Computed values

Within CCSD(T)//ωB97X-D3(BJ), the gas-phase dissociative electron attachment e⁻ + GaMe3(SMe2) → GaMe2(SMe2) + CH3⁻ (remark: not checked against measurements) is found to have an E_th (thermochemical, 0 K) of 3.25 eV.

Within r²SCAN+rVV10 on rescaled r²SCAN geometries, Ar at an interstitial site in HfN in Fm3̄m, No. 225 (most stable site, Ar takes a site of N and pushes that atom out, Ar next to 4 N and 6 Hf, host N displaced off the lattice sites, Ar taken from Ar gas) (remark: not checked against measurements; the small cell strains the interstitial, raising its energy) is found to have a solution energy without ZPE correction of 13.74 eV and a solution energy E_sol with r²SCAN ZPE of 13.81 eV.

Within G0W0@r²SCAN + r²SCAN relaxation energies, Pt at an interstitial site in ordered Hf₀.₅Zr₀.₅O₂ in P2₁, No. 4 (an ordered alloy) (remark: a lower state may be missing; spin-orbit coupling matters here, and is left out; less sure for a partly filled d or f shell; the host's gap may be too narrow; the guest may have taken a host atom's site; not converged with the cell's size; not checked against measurements) is found to have a (0/2-) thermodynamic transition level above the valence band edge of 3.83 eV.

Within r²SCAN, oxygen-vacancy–nitrogen complex near the interface of an amorphous Al₂O₃ film on amorphous In₃GaZn₂O₈ (2.6 Å into the amorphous In3GaZn2O8 from interface 1) (remark: one site in one model; the defect moves or rebonds away from this site; a lower structure may be missing; includes a wider rearrangement of the stack; an unsure charge correction; not checked against measurements) is found to have a N binding energy with E_F at the valence band edge of a-In₃GaZn₂O₈ (free-atom reference, positive = bound) of 5.46 eV and a N binding energy with E_F at midgap of a-In₃GaZn₂O₈ (free-atom reference, positive = bound) of 3.69 eV.

the reaction Al(acac)(CH3)2* → Al(acac)(CH3)* + CH3* on Al/Cu-terminated η2-CuAl(001) (axes b < c < a) (acac: acetylacetonate) was studied in RPBE//rev-vdW-DF2 (remark: this method puts whole depositions too far uphill), where its reaction energy with each species adsorbed separately equals -0.68 eV.

a shorted capacitor of wurtzite AlN (0001) between W(110) electrodes (8 cation planes thick, bcc W strained to fit the film, abrupt single-domain model, polarized from bottom to top, with one N vacancy in the layer of cation plane 4 from the bottom, one per 42 Å², neutral cell, planes counted from the interface that the polarization points away from) was studied in r²SCAN+rVV10 (remark: not checked against measurements), where its average cation Bader charge in cation layer 7 equals 2.39 e and its average cation Bader charge in cation layer 8 equals 2.17 e.

Within HSE, Mo on Pb's site in PbZrO3 in Pbam (on the 4h site with 8 O neighbours at a mean 2.73 Å) (remark: this charge state isn't settled) is found to have a nearest-neighbor Mo-O distance (charge state +1) of 1.99 Å, a distance of the Mo atom from the lattice site, charge +1 of 0.69 Å, a nearest-neighbor Mo-O distance (charge state 0) of 2.08 Å, a distance of the Mo atom from the lattice site, charge 0 of 1.23 Å, a nearest-neighbor Mo-O distance (charge state -1) of 2.07 Å and a distance of the Mo atom from the lattice site, charge -1 of 1.26 Å.

An O atom (bonded to 3 Ga at 1.85 to 2.04 Å) in amorphous In-Ga-O with In:Ga = 1:5 (defect-free, quenched sample 5) was studied in LAK on r²SCAN geometries (remark: such values missed their lab check; a learned potential made the glass), where its C_Q (e²qQ/h) of ¹⁷O equals 5.34 MHz.

An O atom (bonded to 1 In and 2 Zn at 1.91 to 2.02 Å) in amorphous In-Zn-O with In:Zn = 1:5 (defect-free, quenched sample 6) was studied in r²SCAN with semicore states (remark: such values missed their lab check; a learned potential made the glass), where its C_Q (e²qQ/h) of ¹⁷O equals 4.53 MHz.

Within PBEsol ΔSCF on r²SCAN+rVV10 geometries, a surface O atom (bonded to 2 Zr, and to C of the adsorbate; 0.1 Å above the adsorbate-free surface's top heavy atom) beside intact adsorbed hexafluorobutadiene on pristine monoclinic ZrO₂(1̄11) (coverage 0.75 per nm²) (remark: its lab check passed, but had no case like this; at best metastable, as a reacted form is lower) is found to have an O 1s core-level binding energy (CLBE, from the surface's pre-adsorption vacuum level, aligned to one measured peak) of 537.17 eV and an O 1s binding energy shift relative to the substrate peak of 1.83 eV.

Within RPBE//rev-vdW-DF2, the OH adsorbate on Rh(211) precovered with acetylacetonate (acac) at an areal density of 1.7 nm⁻² (1.78 nm² cell, acac: acetylacetonate) (remark: the same calculation in rev-vdW-DF2 missed its lab check on clean surfaces) is found to have an energy of formation from H₂O(g) and H₂(g) of -0.12 eV.

the reaction Ir(MeCp)(cod)* → Ir(MeCp)* + cod* on Ir(211) precovered with 1.1 (MeCp) per nm² (1.82 nm² cell, cod: 1,5-cyclooctadiene) was studied in harmonic transition-state theory on rev-vdW-DF2 (remark: this method missed its lab check on clean surfaces' barriers; DFT didn't follow the whole path; may be too fast, as any rise to the separated fragments isn't counted), where its log10 of the reactive uptake coefficient at 300 °C, excluding site blocking by the layer equals 0.0.

Within r²SCAN molecular dynamics, one impact of a neutral 15 eV Ar atom on rearranged form of bare β-Si3N4(0001) (incident along the normal, aimed at a point 0.1 Å from the middle of the widest gap between the top atoms, on a line that passes 0.24 Å from N 1.7 Å below the top and 1.54 Å from Si 1.9 Å below the top, slab at 0 K, depths below the host's highest atom, negative above it) (remark: one trajectory, not a mean) is found to have an E_k(slab) after 1.3 fs of 0.00 eV, an E_k(slab) after 8.9 fs of 0.00 eV, an E_k(slab) after 16.8 fs of 0.14 eV, an E_k(slab) after 24.1 fs of 2.22 eV, an E_k(slab) after 28.2 fs of 4.53 eV and an E_k(slab) after 64.9 fs of 3.35 eV.

Within DD-PBE0 on HSE06 geometries, a substitutional Pb impurity at the Al site in alpha-Al₂O₃ (charge 0, spin 1/2, about C3 symmetry, nucleus: O with 3 Al at 1.84 to 1.96 Å and 1 Pb at 2.33 Å, 2.33 Å from the atom with the most spin, mean of 3 alike) is found to have an isotropic part of the ¹⁷O hyperfine tensor of -24.6 MHz, an anisotropic ¹⁷O hyperfine coupling constant b (A∥ = a + 2b) of -7.62 MHz, an e²qQ/h for ¹⁷O of 2.23 MHz and a local spin population from Voronoi analysis of 0.043 electrons.

H2 adsorbed on Mo(110) precovered with 1.7 PhMe per nm² (1.75 nm² cell) was studied in r²SCAN+rVV10//rev-vdW-DF2 (remark: the same calculation in rev-vdW-DF2 missed its lab check on clean surfaces; it may split as it lands; the search may have missed a lower arrangement of the layer; the clean surface's cell may differ in width), where its E_ads − E_ads(clean surface), positive if weaker equals 0.06 eV.

Within ωB97M-V/SMD//B3LYP-D4, the aqueous cleavage of the Si-O bond of Si(OH)3-OPO(OH)2 (a cluster model of phosphosilicate glass) by HF with H3PO4 (3 further explicit waters, etchant at 1 mol/L, its parts already together, associative path) (remark: this method missed its lab check) is found to have a Gibbs free energy barrier at 25 °C (largest rise from the reactants or any preceding minimum) of 43.5 kJ/mol and a log10 of the per-bond transition state theory rate in s⁻¹ at 25 °C with 1 M preformed etchant complex of 5.2.